Calculated properties

Formula  Case  Method  Remark  Result
gas-phase reaction SiI(CH3)3 → Si(CH3)3 + I  -  rev-vdW-DF2//PBE0-D3(BJ)  not checked against measurements  enthalpy change for the reaction at 298 K 326.3 kJ mol⁻¹
gas-phase reaction CH3CH2OH → C2H4 + H2O  -  optB88-vdW//PBE0-D3(BJ)  not checked against measurements  enthalpy change for the reaction at 298 K 50.9 kJ mol⁻¹
gas-phase reaction WOF₄ + CH₃OH → WO(CH₃O)F₃ + HF  -  PBE0-D3(BJ)//ωB97X-D3(BJ)  the same calculation in ωB97M-V missed its lab check on transition metals' reaction enthalpies  molar reaction enthalpy Δ_rH at T = 298 K -0.7 kJ mol⁻¹
the gas-phase ligand exchange Mo(CH2CHCH2)Cp(CO)2 + Zn(C2H5)2 → Mo(C2H5)Cp(CO)2 + Zn(CH2CHCH2)(C2H5)  -  PW6B95-D3(BJ)//ωB97X-D3(BJ)  not checked against measurements  molar reaction enthalpy Δ_rH at T = 298 K 96.8 kJ mol⁻¹
gas-phase reaction HfCl3(NHtBu) → HfCl3(NH2) + Me2C=CH2  -  r2SCAN-D4//PBE0-D3(BJ)  not checked against measurements  ΔH(298 K) of reaction 73.7 kJ mol⁻¹
the gas-phase reaction SiCl3F → SiCl2F + Cl  -  PBE0-D3(BJ)  -  enthalpy change for the reaction at 298 K 456.5 kJ mol⁻¹; molar reaction entropy at 298 K, 1 bar 151 J/(mol K)
the gas-phase oxidative addition Ir(MeCp) + CH3OH → IrH(CH3O)(MeCp)  -  PW6B95-D3(BJ)//ωB97X-D3(BJ)  the same calculation in ωB97M-V missed its lab check on transition metals' reaction enthalpies; strong spin-orbit coupling is left out  molar reaction enthalpy Δ_rH at T = 298 K -270.2 kJ mol⁻¹
silyl-transfer reaction B(CH₃)₃ + SiH₄ → CH₃B(CH₃)SiH₃ + CH₄ in the gas phase  -  PBE0-D3(BJ)//ωB97X-D3(BJ)  not checked against measurements  molar reaction enthalpy Δ_rH at T = 298 K 20.8 kJ mol⁻¹
the gas-phase reaction Mn(hfac)2 + H2O → Mn(OH)(hfac) + Hhfac  hfac: hexafluoroacetylacetonato  PBE0-D3(BJ)  not checked against measurements  ΔH(298 K) of reaction 119.9 kJ mol⁻¹; ΔS of reaction at T = 298 K and p = 1 bar 61 J/(mol K)
the gas-phase oxidative addition Rh(CH2CHCH2)(CO)2 + HI → RhH(CH2CHCH2)I(CO)2  -  ωB97M-V//ωB97X-D3(BJ)  this method missed its lab check on transition metals' reaction enthalpies; the path may end in a higher isomer of the product  molar reaction enthalpy Δ_rH at T = 298 K -63.6 kJ mol⁻¹; Gibbs free energy of reaction at 100 °C and 1 bar -4.4 kJ mol⁻¹; Gibbs free energy of reaction at 200 °C and 1 bar 11.7 kJ mol⁻¹; Gibbs free energy of reaction at 300 °C and 1 bar 27.7 kJ mol⁻¹; Gibbs free energy of reaction at 400 °C and 1 bar 43.7 kJ mol⁻¹
gas-phase reaction MoCpEt(CO)3 + H2 → MoCpH(CO)3 + C2H6  -  r2SCAN-D4//PBE0-D3(BJ)  not checked against measurements  ΔH(298 K) of reaction -89.3 kJ mol⁻¹
formation of Rh(SiH₃)₂Cl(CO)₂ from RhCl(CO)₂ and Si₂H₆ by gas-phase oxidative addition  -  PW6B95-D3(BJ)//ωB97X-D3(BJ)  the same calculation in ωB97M-V missed its lab check on transition metals' reaction enthalpies  molar reaction enthalpy Δ_rH at T = 298 K -119.2 kJ mol⁻¹
the gas-phase reaction BH2OC(CF3)(CHC(CF3)(O)) → BOC(CF3)(CHC(CF3)(O)) + H2  -  ωB97M-V//PBE0-D3(BJ)  not checked against measurements  enthalpy change for the reaction at 298 K 222.2 kJ mol⁻¹
gas-phase reaction CH3NCHC(CH2)OH → CH2CCHNCH2 + H2O  -  r2SCAN-D4//PBE0-D3(BJ)  not checked against measurements  enthalpy change for the reaction at 298 K 158.9 kJ mol⁻¹
the gas-phase silylation TiI4 + Si2H6 → Ti(SiH3)I3 + SiH3I  -  CCSD(T)//ωB97X-D3(BJ)  not checked against measurements  molar reaction enthalpy Δ_rH at T = 298 K 84.5 kJ mol⁻¹
the gas-phase reaction CH3C(O)OH + Si(OH)(OSiH3)3 → H2O + Si(OSiH3)3(OC(O)(CH3))  second reactant: a molecular model of a lone silanol; surface modeled: silica  ωB97M-V//ωB97X-D3(BJ)  not checked against measurements  molar reaction enthalpy Δ_rH at T = 298 K -3.5 kJ mol⁻¹; Gibbs free energy of reaction at 100 °C and 1 bar 14.5 kJ mol⁻¹; Gibbs free energy of reaction at 200 °C and 1 bar 18.9 kJ mol⁻¹; Gibbs free energy of reaction at 300 °C and 1 bar 23.1 kJ mol⁻¹; Gibbs free energy of reaction at 400 °C and 1 bar 27.2 kJ mol⁻¹
insertion reaction MoCl₅ + SiF₂ → Mo(SiClF₂)Cl₄ in the gas phase  -  r2SCAN-D4//ωB97X-D3(BJ)  the same calculation in ωB97M-V missed its lab check on transition metals' reaction enthalpies  molar reaction enthalpy Δ_rH at T = 298 K -189.7 kJ mol⁻¹
gas-phase reaction SiEt4 + HF → SiEt3F + C2H6  -  r2SCAN-D4//PBE0-D3(BJ)  -  ΔH(298 K) of reaction -158.1 kJ mol⁻¹
gas-phase reaction Te(iPr)2 + H2O → Te(iPr)(OH) + C3H8  -  PBE0-D3(BJ)  not checked against measurements  ΔH(298 K) of reaction 28.3 kJ mol⁻¹; ΔS of reaction at T = 298 K and p = 1 bar 29 J/(mol K)
addition OsO₄(g) + H₂(g) → OsO₂(OH)₂(g)  -  CCSD(T)//ωB97X-D3(BJ)  not checked against measurements  molar reaction enthalpy Δ_rH at T = 298 K -105.6 kJ mol⁻¹
gas-phase reaction Pt(MeCp)Me3 + H2 → Pt(MeCp)HMe2 + CH4  -  ωB97M(2)//PBE0-D3(BJ)  not checked against measurements  ΔH(298 K) of reaction -67.8 kJ mol⁻¹
gas-phase reaction Sn(iBu)Cl3 → SnHCl3 + Me2C=CH2  -  ωB97M(2)//PBE0-D3(BJ)  not checked against measurements  ΔH(298 K) of reaction 120.8 kJ mol⁻¹
gas-phase reaction HfCp2Cl2 + cyclo[NHSiH2NHSiH2] → Hf(NHSiH2NHSiH2(cyclo[CHCHCHCHCH]))CpCl2  second reactant: a molecular model of a silazane ring of two Si; surface modeled: silicon nitride  ωB97M-V//ωB97X-D3(BJ)  not checked against measurements; the new group bends back onto the metal, which a surface may not allow; a structure keeps a stray imaginary mode  molar reaction enthalpy Δ_rH at T = 298 K -6.4 kJ mol⁻¹; Gibbs free energy of reaction at 100 °C and 1 bar 57.8 kJ mol⁻¹; Gibbs free energy of reaction at 200 °C and 1 bar 76.3 kJ mol⁻¹; Gibbs free energy of reaction at 300 °C and 1 bar 94.8 kJ mol⁻¹; Gibbs free energy of reaction at 400 °C and 1 bar 113.4 kJ mol⁻¹
the gas-phase reaction Ir(acac)(CO)2 + NH3 → Ir(NH2)(CO)2 + Hacac  acac: acetylacetonato  ωB97M(2)//PBE0-D3(BJ)  not checked against measurements  ΔH(298 K) of reaction 145.4 kJ mol⁻¹